Computed values

According to rev-vdW-DF2//r2SCAN+rVV10, the reaction [C2H3O2]* + Hf(NO3)4 → NO3* + [C2H3O2]Hf(NO3)3 at a full inhibitor layer of acetic acid (bound by AcOH + OH* → C2H3O2* + H2O; 3.4 per nm²) on amorphous SiO2 with 4.1 OH per nm² (1.45 nm² cell) (remark: not checked against measurements; an unconfirmed saddle; one patch of a glass that a learned potential made; the slab has a lower form) has a transition-state energy (relative to the separated reactants) of 0.61 eV and an activation barrier (from the adsorbed state) of 1.87 eV.
According to LAK on r2SCAN geometries, an O atom (neighbours Ga at 1.80 Å (which has 5 O), Ga at 1.86 Å (4 O), In at 2.07 Å (4 O); 3.74 Å from the defect) at an O vacancy holding one H (charge 0; as H on metal; the missing O was bonded to 3 In; nearest metals In at 1.9 Å, In at 2.1 Å, Ga at 3.2 Å, In at 3.3 Å and In at 3.5 Å) in amorphous In-Ga mixed oxide with a molar In-to-Ga ratio of 1:1 (remark: not checked against measurements; a learned potential made the glass; it may ionize in a larger cell; this form is never the stable one in HSE06) has an isotropic ¹⁷O hyperfine coupling of -57.9 MHz, a principal ¹⁷O hyperfine value (smallest in size) of -47.3 MHz, a principal ¹⁷O hyperfine value (middle in size) of -47.9 MHz and a principal ¹⁷O hyperfine value (largest in size) of -78.5 MHz.
At the r2SCAN ΔSCF level, a Zn atom (neighbours O at 1.91, 1.93, 1.96 and 2.03 Å; nearest metal Ga at 2.92 Å) in am-InGaZnO4 (defect-free, quenched sample 3) (remark: not checked against measurements; a learned potential made the glass) shows a core-level Zn 2p binding-energy shift (relative to its element's mean in the defect-free film) of -0.41 eV.
At the r2SCAN+rVV10//rev-vdW-DF2 level, the reaction CH3NC(CH2)NCH3* → CH3NC(CH2)NCH2* + H* on Ru(10-11) (remark: not checked against measurements) shows a reaction energy (each species adsorbed separately) of -0.27 eV.
At the ωB97M-V//ωB97X-D3(BJ) level, gaseous WOF4(AsH3) (name: (arsine)tetrafluorooxotungsten) shows a change in the cation's energy on relaxing from the neutral's geometry of -1.57 eV and a change in the anion's energy on relaxing from the neutral's geometry of -0.63 eV.
At the transition-state theory on r2SCAN+rVV10 level, the reaction N-H* + MoCl5 → N-MoCl4* + HCl at a full inhibitor layer of acetylacetone (enol) (bound by Hacac + NH2* → C5H7O2* + NH3; 3.4 per nm²), less one molecule per cell, on a-Si3N4 with an areal density of 4.3 per nm² for NH2 and 4.3 per nm² for NH (1.16 nm² cell, gas at 10 Pa) (remark: not checked against measurements; from a constrained structure, not a true saddle; its edge-sharing tetrahedra may be unusually reactive; one patch of a glass that a learned potential made; the slab has a lower form; the true top may be higher; with estimated vibrations) shows a Arrhenius activation energy of the reaction from the adsorbed state (400 °C) of 1.68 eV, a log10 of the prefactor of the reaction from the adsorbed state in s⁻¹ (400 °C) of 13.2, a log10 of the rate constant of the reaction from the adsorbed state in s⁻¹ (400 °C) of 0.7 and a log10 of the reaction probability per collision (400 °C) of -7.4.
According to r2SCAN-D4//ωB97X-D3(BJ), the gas-phase dissociative electron attachment e⁻ + Ir(MeCp)2 → Ir(MeCp) + MeCp⁻ (remark: not checked against measurements) has a thermochemical threshold energy at 0 K of 2.94 eV.
At the r2SCAN+rVV10 level, wurtzite-type AlN with scandium on 50% of the cation sites, segregated to every second (0001) plane (stress-free, Al24Sc24N48 cell, uniform polarization reversal through the layered hexagonal structure) shows a spontaneous polarization (half the charge switched along c) of 107.3 μC/cm², a mean travel of the anions relative to the cations of 1.120 Å and an effective charge of an anion over its travel of -2.94 e.